At the r²SCAN+rVV10 level, HfO2 in the tetragonal P42/nmc structure with Nd replacing 6.25% of the cations, charge-balanced by vacancies on 1.56% of the O sites (epitaxial constraint: polar phase (001), biaxial strain -2%, orientation of lowest energy for this phase, 1 SQS, Hf30Nd2O63) (remark: the tetragonal cell is distorted, and is tetragonal only on average) shows a mean Bader charge on Nd atoms of 2.22 e, a mean Bader charge on Hf atoms of 2.73 e and a mean Bader charge on O atoms of -1.37 e.